Computed values

We ran r2SCAN+U+V on rhombohedral MoWCl₆ (R32) (element: Mo) and found that its mean U by linear response in r2SCAN is 3.69 eV and its mean V to the ligands by linear response in r2SCAN is 0.40 eV.
We ran r²SCAN on La10Pb5I2 (Cm) and found that its largest atomic moment is 0.47 μB, its magnetisation is 0.11 T, its size of the spin polarisation at Fermi level is 17 % and its lead of parallel spins over the best other order is 37 meV per magnetic atom.
We ran r²SCAN on orthorhombic RuLa₆Si₃ (Immm) and found that its magnetic moment is 0.0 μB/atom.
We ran PBE0 on monoclinic Ru₂O₅ (C2/c) and found that its volume is 11 Å³/atom.
When rhombohedral Mo₂CaN₂ (R3̄m) is calculated with r²SCAN, the density is 6.94 g/cm³, the energy above competing phases is 187 meV/atom, the cohesive energy is 5.26 eV/atom and the states at Fermi level is 0.37 per eV per atom.
We ran r²SCAN on CsCl-type LiPd (Pm-3m) and found that its magnetic moment is 0.0 μB/atom.
We ran r2SCAN+U on triclinic CoCuP₂O₇ (P1) and found that its formation energy is -2.0 eV/atom.
We ran HSE06 on Rb2PtC2 (P-3m1) and found that its calculated least direct gap is 1.79 eV.